DFT results

BaIn2SiSe6 (I422)
functional: r2SCAN+rVV10
E_f: -0.97 eV/atom

Hf6SiBr12 (R-3)
functional: r2SCAN+rVV10
E_f: -1.29 eV/atom

Li2MoO4 (I-42d)
functional: DFT (r2SCAN)
E_f: -2.31 eV/atom
measured: Li2MoO4 (R-3): formation enthalpy -363.36 kcal/mol, or -2.251 eV/atom (298 K)

Ba2Zn (I4/mmm)
functional: DFT (r2SCAN)
E_f: -0.15 eV/atom

β-Pb3(PO4)2
functional: r2SCAN+rVV10
E_f: -2.10 eV/atom
measured: Pb3(PO4)2 (C2/c): formation enthalpy -620.3 kcal/mol (single crystal, 298 K)

Li2PdCl6 (P-31m)
functional: r2SCAN+rVV10
E_f: -1.20 eV/atom

Y5Pd2Pb (I4/mcm)
functional: DFT (r2SCAN)
E_f: -0.70 eV/atom

Y3O4Cl (P4/mmm)
functional: DFT (r2SCAN)
E_f: -3.54 eV/atom